First-principles data

We ran DD-r²SCANH on B2Cl3I3 (P-6, no. 174) (at 1 GPa) and found that its calculated min. direct gap is 4.988 eV.
When BeMg4Se3Te2 (Imm2, no. 44) is calculated with HSE06, the calculated min. direct gap is 2.812 eV.
We ran GFN1-xTB (tight binding) on SnSi4C5 (R3m, no. 160) and found that its calculated min. direct gap is 2.607 eV.
We ran HSE12 on Ga3TeSe2 (C2/m) and found that its calculated min. direct gap is 2.271 eV.
When Bi2InS4I (C2/m, no. 12) (+3% isotropic strain within the (001) plane) is calculated with HSE06, the calculated min. direct gap is 2.044 eV.
We ran GW (G₀W₀@r²SCAN) on Nb2MoO8 (Cmm2) (-3.6% uniaxial strain along [010]) and found that its calculated min. direct gap is 3.308 eV.
When Mg4Mo3WN8 (Imm2, no. 44) is calculated with r²SCAN, the calculated min. direct gap is 1.739 eV.
We ran HSE06 on Al3B3N3SbP2 (P31m, no. 157) (+1.5% isotropic strain within the (0001) plane) and found that its calculated min. direct gap is 1.250 eV, its median energy of optical excitations is 6.690 eV, its energy relative to the unstrained structure is 6.888 meV atom⁻¹ and its average in-plane stress (tensile positive) is 5.897 GPa.
We ran LMBJ on BaCaPb (Pnma, no. 62) (-1.5% isotropic strain within the (100) plane) and found that its calculated min. direct gap is 0.456 eV.
When HgPb3Se2Te2 (R3m) is calculated with HSE06, the calculated min. direct gap is 1.319 eV.
We ran r²SCAN on MgHgSn2P4 (I-4, no. 82) and found that its calculated min. direct gap is 0.965 eV.
We ran GW (G₀W₀@HSE06) on CdScAlSe2Te2 (C2) and found that its calculated min. direct gap is 2.900 eV.
We ran HSE06 on NaZnI3 (C2/m, no. 12) and found that its calculated min. direct gap is 3.623 eV and its median energy of optical excitations is 7.346 eV.
We ran rev-vdW-DF2 on Cl (chlorine) (Cmce, no. 64) and found that its calculated min. direct gap is 2.170 eV.
We ran RS-DDH on Sr2OPo (P4/nmm, no. 129) and found that its calculated min. direct gap is 2.823 eV.
We ran PBE0 on baddeleyite-type TiO2 (P21/c) and found that its calculated min. direct gap is 4.779 eV. In the lab, TiO2 (anatase, I41/amd) shows a smallest direct gap of 3.5 eV.